N on O's site next to Zr on Hf's site in monoclinic HfO2 in P21/c (charge +2, spin 1/2, on the O site with 3 Hf at a mean 2.08 Å, about C1 symmetry, nucleus: O with 1 N at 1.38 Å, 2 Hf at 2.26 to 2.28 Å and 1 Zr at 2.28 Å, 1.38 Å from the atom with the most spin) was studied in DD-PBE0 on HSE06 geometries, where its isotropic ¹⁷O hyperfine coupling a equals -12.6 MHz, its axial ¹⁷O hyperfine coupling b (A∥ = a + 2b) equals -22.3 MHz, its quadrupole coupling eQVzz/h of ¹⁷O equals -11.6 MHz and its net spin on the atom (in its Voronoi cell) equals 0.120 electrons.

The ligand transfer F* + B(NMe2)3 → NMe2* + BF(NMe2)2, which hands NMe2 to a top Zn atom (originally bonded to 4 F and 1 O) on fluorine-passivated wurtzite ZnO(10-10) with 11.9 fluorine atoms per nm² (1.34 nm^2 surface supercell) was studied in RPBE//r2SCAN+rVV10 (remark: not checked against measurements; other bonds change too; the product has a lower form; the surface is metastable, as it has a lower form), where its reaction energy (from the separated reactants to the separated products) equals 0.56 eV and its desorption energy of the gaseous product equals -0.04 eV.

Within HISS, V_N defect in the interface region of SiO2 on GaN(1-100) (1.7 Å into the GaN from interface 1, site bonded to 4 Ga) (remark: one site in one model; the defect moves or rebonds away from this site; includes a wider rearrangement of the stack; the same calculation in HSE06 missed its lab check) is found to have a transition level above valence band of GaN (+1/-1) of 3.99 eV.

A vanadium substitutional on Si in 3C-SiC (most stable configuration of each charge state) was studied in HSE06 (remark: not checked against measurements), where its transition level above the valence band top at a hydrostatic volume change of -1.5% (+1/0) equals 1.220 eV, its transition level above the valence band top at a hydrostatic volume change of +1.5% (+1/0) equals 1.134 eV, its transition level above the valence band top at -2% biaxial strain in the (001) plane in the most favourable orientation (+1/0) equals 1.110 eV, its transition level above the valence band top at +2% biaxial strain in the (001) plane in the most favourable orientation (+1/0) equals 0.911 eV, its transition level above the valence band top at -1% strain under uniaxial stress along [110] in the most favourable orientation (+1/0) equals 1.112 eV and its transition level above the valence band top at +1% strain under uniaxial stress along [110] in the most favourable orientation (+1/0) equals 1.108 eV.

Within LDA on r2SCAN+rVV10 geometries, a freestanding (010)-oriented Hf0.5Zr0.5O2 thin film 4 cation layers thick, cut from the ferroelectric orthorhombic Pca2_1 phase (Ps along c, interleaved Hf and Zr atomic layers, double-sided H2O adsorption, 2 per side per 27 Å² cell) (remark: not checked against measurements) is found to have an energy relative to the bulk monoclinic (P21/c) phase and free H2O at 0 K of -154.3 meV per cation.

An H atom (neighbours Zn at 1.70 Å (which has 3 O), Zn at 1.71 Å (3 O); nearest O at 2.62 and 2.65 Å) at an O vacancy with one H 2.3 Å away (charge -1; as H on metal; the missing O was bonded to 2 In and 1 Zn; the metals nearest to the vacant site are In at 1.6 Å, In at 1.8 Å, Zn at 2.3 Å, Zn at 2.8 Å and Zn at 3.3 Å) in amorphous oxide with a metal composition of In:Ga:Zn = 2:1:2 was studied in HSE06 on r2SCAN geometries (remark: such values missed their lab check, which had only other elements; a learned potential made the glass; metals trap two of the electrons, and in HSE06 such forms are almost never as stable as charge +1), where its quadrupole coupling C_Q of ²H equals 0.053 MHz and its field-gradient asymmetry η equals 0.56.

Within LAK on r2SCAN geometries, an O atom (bonded to 3 Ga at 1.83 to 1.94 Å) in amorphous oxide with a metal composition of In:Ga:Zn = 1:4:1 (quenched sample no. 3, free of defects) (remark: such values missed their lab check; a learned potential made the glass) is found to have a quadrupole coupling C_Q of ¹⁷O of 4.23 MHz.

Within r²SCAN, an In atom (bonded to 6 O; 3.81 Å from the defect) at an O vacancy holding two H (charge 0; as two H on metals; the missing O was bonded to 2 In and 2 Ga; nearest metals In at 1.9 Å, Ga at 2.1 Å, In at 2.1 Å, Ga at 2.9 Å and Ga at 3.4 Å) in amorphous indium gallium oxide with an atomic In:Ga ratio of 2:1 (remark: not checked against measurements; a learned potential made the glass; includes a lasting rearrangement of the glass; with the core hole its sign may differ) is found to have an initial-state In 1s binding-energy shift (relative to its element's mean in the defect-free film) of 0.00 eV and an initial-state In 1s binding-energy shift (relative to the same atom without the defect) of -0.24 eV.

the reaction of adsorbed cyclo[CCCH2CHCHCHCHCH] with adsorbed O to adsorbed cyclo[CCCH2CHCCHCHCH] and OH on Rh(100) was studied in r2SCAN+rVV10//rev-vdW-DF2 (remark: not checked against measurements), where its reaction energy (each species adsorbed separately) equals -0.01 eV.

the reaction Mo((CH3)3CN)2Cl2* + H* → Mo((CH3)3CN)2Cl* + HCl* on Mo(110) precovered with 11.4 H per nm² (cell cross-section 1.75 nm^2) was studied in r2SCAN+rVV10//rev-vdW-DF2 (remark: the same calculation in rev-vdW-DF2 missed its lab check on clean surfaces' barriers; the clean surface was searched harder than the layer; only an estimate, as no saddle converged; the clean surface's cell may differ in width; the clean surface's value is doubtful), where its energy of the transition state less that on the clean surface, both relative to the gas equals 1.90 eV.

gaseous InCl2(OtBu) (name: (tert-butoxo)dichloroindium) was studied in G0W0@ωB97X-D3(BJ)//ωB97X-D3(BJ), where its binding energy of occupied level 1 (counted from the highest, with levels of like energy grouped) equals 10.5 eV.

the transition state of the gas-phase oxidative addition Ru(CO)3 + GeH4 → RuH(GeH3)(CO)3 (singlet path, step 2 of 2) was studied in ωB97X-D3(BJ), where its Ge-H distance (bond that the reaction breaks) equals 1.90 Å, its Ge-H Mayer bond order (bond that the reaction breaks) equals 0.45, its Ru-Ge distance (bond that the reaction forms) equals 2.34 Å, its Ru-Ge Mayer bond order (bond that the reaction forms) equals 0.74, its Ru-H distance (bond that the reaction forms) equals 1.72 Å and its Ru-H Mayer bond order (bond that the reaction forms) equals 0.53.

the breaking of the Zr-O bond in a cluster model of ZrO2, Zr(OH)3-OZr(OH)3, on reaction with HF in the aqueous phase (1 additional explicit water molecule(s), 1 M etchant, pathway starting with coordination of the new group to the metal) was studied in ωB97M-V/C-PCM//B3LYP-D4 (remark: this method missed its lab check; includes the metal's uptake of water; the metal may hold too few waters; forms with a further bridge, which can be much lower, were left out), where its Gibbs energy of the reactant complex relative to the separated reactants (25 °C) equals -20.7 kJ/mol, its Gibbs energy of the first transition state relative to the separated reactants (Zr-F forms and H transfer, 25 °C) equals -22.7 kJ/mol, its Gibbs energy of the first intermediate relative to the separated reactants (with the bond whole and a new group other than water on the metal, 25 °C) equals -99.7 kJ/mol, its Gibbs energy of the second transition state relative to the separated reactants (H transfer, 25 °C) equals -45.1 kJ/mol, its Gibbs energy of the second intermediate relative to the separated reactants (with the bond whole and a new group other than water on the metal, 25 °C) equals -90.4 kJ/mol and its Gibbs energy of the product complex relative to the separated reactants (25 °C) equals -34.6 kJ/mol.

Within r2SCAN-D4//ωB97X-D3(BJ), the gas-phase dissociative ionization e⁻ + CoCp(NMe3) → Co(NMe3)⁺ + Cp + 2 e⁻ (remark: not checked against measurements; an electronic state is unsure) is found to have a thermochemical threshold energy at 0 K of 9.41 eV.

Within r2SCAN on HSE06 geometries, the Mg–vacancy complex (Mg_Al–Va_N) in AlN (charge +1, spin 1/2, about Cs symmetry, nucleus: Mg with 3 N at 1.99 to 2.01 Å, part of the defect, 3.33 Å from the atom with the most spin) (remark: the isotropic part lacks core polarization) is found to have an isotropic ²⁵Mg hyperfine coupling a of -6.89 MHz and an axial ²⁵Mg hyperfine coupling b (A∥ = a + 2b) of -1.90 MHz.

RuCpEt(CO)2 adsorbed on bare θ-TaN(0001), ending in Ta (coverage 1.12 per nm², intact) was studied in rev-vdW-DF2 (remark: partly dissociated, with a bond stretched by over 18%; the surface is metastable, as it has a lower form; at best metastable, as a reacted form is lower in r2SCAN+rVV10), where its shortest bond from adsorbate Ru to surface Ta equals 2.71 Å.

The Ga–Zr complex (Ga_Al–Zr_Al) in alpha-Al2O3 (charge 0, spin 1/2, about C1 symmetry, nucleus: Al with 6 O at 1.82 to 1.98 Å, 3.64 Å from the atom with the most spin) was studied in DD-PBE0 on HSE06 geometries (remark: this charge is never the stable one), where its quadrupole coupling eQVzz/h of ²⁷Al equals -3.35 MHz and its net spin on the atom (in its Voronoi cell) equals 0.003 electrons.

the reaction cyclo[CCCH2CH2CCCH2CH2]* + O* → cyclo[CCCH2CH2CCCH2CH]* + OH* on Ir(100) was studied in optB88-vdW//rev-vdW-DF2 (remark: not checked against measurements), where its reaction energy (each species adsorbed separately) equals -0.14 eV.

Within G0W0@r2SCAN + r2SCAN relaxation energies, an As substitutional on Zn in MgZn3Se4 in P-43m (alloy with an ordered atomic arrangement) (remark: the host's gap may be too narrow; not converged with the cell's size; not checked against measurements) is found to have a transition level above valence band (+1/0) of 2.09 eV and a transition level above valence band (0/-1) of 2.49 eV.

A C atom (in C5H7O2, which has no bond to the surface; bonded to H and 2 C) of reacted acetylacetone (enol) (split into C5H7O2 (with no bond to the surface) and H (on N)) on GaN(10-10) with one NH2 on each surface Ga atom and one H on each surface N atom (coverage 1.01 × 10¹⁴ cm⁻²) was studied in HSE06 ΔSCF on r2SCAN+rVV10 geometries (remark: not checked against measurements; other products may be lower), where its core-level C 1s binding-energy shift (relative to C bonded to H and 2 C in gaseous Hacac) equals -2.08 eV.

The reaction Ge-O + CH3OH → Ge-OCH3 + H-O of one molecule with one Ge-O bond in amorphous GeO2 (at one 1.76 Å bond picked as typical, with the attacked Ge bonded to 4 O, and the leaving O to 2 Ge at an angle of 126° to the bond, with the molecule beside it, before it reacts) was studied in r2SCAN+rVV10 (remark: a learned potential made the glass), where its Bader charge of the attacked Ge equals 2.51 e, its Bader charge of the leaving O equals -1.24 e, its Bader charge of the molecule's O equals -1.20 e and its Bader charge of the transferred H equals 0.66 e.

Within HSE06, the Al–Sc complex (Al_Zr–Sc_Zr) in monoclinic ZrO2 (charge -1, spin 1/2, about C1 symmetry, nucleus: Zr with 7 O at 2.05 to 2.31 Å, 2.31 Å from the atom with the most spin) (remark: this charge is never the stable one) is found to have a quadrupole coupling eQVzz/h of ⁹¹Zr of -41.6 MHz, a field-gradient asymmetry η of 0.64, a net spin on the atom (in its Voronoi cell) of -0.011 electrons, a net s spin on the atom (in its PAW sphere) of -0.002 electrons, a net p spin on the atom (in its PAW sphere) of -0.001 electrons and a net d spin on the atom (in its PAW sphere) of -0.008 electrons.

The Ge–Ge complex (Ge_Si–Ge_Si) in beta-Si3N4 in P63/m (μ_tot(q = 0) = 0 μB, μ_tot(q = -1) = 1 μB) was studied in DD-r2SCAN (remark: one charge is never the lowest (negative U); the pair isn't bound at some charges), where its mass-weighted displacement ΔQ between the charge states (0/-1) equals 2.71 amu^½ Å and its largest displacement of an atom between the charge states (0/-1) equals 0.25 Å.

an O vacancy with added 2 F near the interface of HfO2/SiO2 on Si(001) (model 2) (depth 0.0 Å in the Si, upper (001) face against SiO2, interface 1) was studied in r²SCAN (remark: one site in one model; not checked against measurements), where its passivation reaction energy (negative if exothermic) exchanging atoms with F2 molecules (Fermi level at mid-gap of Si) equals -8.21 eV and its passivation reaction energy (negative if exothermic) from 2 HF, releasing H2 (Fermi level at mid-gap of Si) equals -2.58 eV.

gaseous MnCp(CO)(NCMe) (name: (acetonitrile)(carbonyl)(cyclopentadienyl)manganese) was studied in ωB97X-D3(BJ) (remark: a ground state's spin is unsure), where its shortest Mn-C distance (center to ligand) equals 1.785 Å, its longest Mn-C distance (center to ligand) equals 2.218 Å, its Mn-N distance equals 1.966 Å, its C-Mn-Cp angle equals 128 degrees, its C-Mn-N angle equals 99 degrees and its Cp-Mn-N angle equals 133 degrees.

Within HSE06, a W substitutional on Ga in β-Ga2O3 in C2/m (charge 0, spin 3/2, on the Ga site with 6 O at a mean 2.00 Å, about Cs symmetry, nucleus: Ga with 4 O at 1.83 to 1.87 Å, 3.33 Å from the atom with the most spin) (remark: rough, as it's sensitive to the k-mesh; the isotropic part lacks core polarization) is found to have a principal ⁶⁹Ga hyperfine value (smallest in size) of 16.5 MHz, a principal ⁶⁹Ga hyperfine value (middle in size) of 17.0 MHz and a principal ⁶⁹Ga hyperfine value (largest in size) of 19.0 MHz.

a shorted capacitor of polar (Pca21) HfO2 (111) between Ru(0001) electrodes (6 cation planes thick, hcp Ru strained to fit the film, abrupt single-domain model, polarization counted from cubic fluorite, with 1/2 O added and 1/2 H added for each outermost cation at its top interface, polarized toward the top interface) was studied in TASK on r2SCAN+rVV10 geometries (remark: not checked against measurements), where its shift of the top interface's electron barrier from the stoichiometric interface's equals 0.12 eV.

Within RPBE, HfB2 in P6/mmm (AlB2-type, uniaxial tension along [2-1-10], other stress components relaxed) (remark: not checked against measurements; in r2SCAN an instability sets in before the peak) is found to have an engineering tensile strain at the peak stress of 25 %.

aqueous-phase scission of the tungsten–oxygen bond in WO2(OH)-OWO2OH (a molecular model for WO3) by the F⁻ ion (3 additional explicit waters, etchant concentration 1 mol/L, via initial coordination of the entering group to the metal) was studied in r2SCAN-D4/SMD//B3LYP-D4 (remark: this method missed its lab check; no saddle was found, so a constrained structure stands in for it; includes the metal's uptake of water; the metal may hold too few waters; forms with a further bridge, which can be much lower, were left out), where its Gibbs energy of the second transition state relative to the separated reactants (W-O breaks, 25 °C) equals -48.0 kJ/mol.

Within RPBE//rev-vdW-DF2, the elementary step Al(CH3)2Cl* → Al(CH3)2* + Cl* on the Al termination of Al3Ta(110) at 5.7 nm⁻² I precoverage (cell cross-section 1.4 nm^2) (remark: the layer rearranges into a higher form than its reference, and a lower one may exist; the clean surface was searched harder than the layer; it binds differently on the clean surface; the clean surface's value is doubtful) is found to have an energy of the transition state less that on the clean surface, both relative to the gas of 0.77 eV.

Within RPBE//r2SCAN+rVV10, the etch step (*Ge)SiH2Cl + HCl(g) → *GeH + SiH2Cl2(g) (HCl breaking the last Si-Ge back bond) on Ge(111), with one H on each top Ge atom (1.25 nm² cell) (remark: r2SCAN+rVV10 missed its lab check on barriers) is found to have an activation barrier (from the adsorbed state) of 1.60 eV, a transition-state energy (relative to the separated reactants) of 1.63 eV and a reverse barrier (from the adsorbed products) of 2.17 eV.

An S atom (in F3S, which has no bond to the surface; bonded to 3 F) of reacted SF6 (split into F3S (with no bond to the surface), F (on In), F (on As) and F (on Ga)) on pristine In0.5Ga0.5As (110) facet (coverage 0.69 × 10¹⁴ cm⁻²) was studied in HSE06 ΔSCF on r2SCAN+rVV10 geometries (remark: its lab check passed, but had no case like this; the alloy is an ordered stand-in; other products may be lower; less sure, as electrons probably drifted into a level that the hole pulls down; a charge-transfer final state, so the main line may lie higher; functionals disagree widely), where its core-level S 2p3/2 binding energy (from the vacuum level of the adsorbate-free surface, calibrated to one measured line) equals 175.13 eV.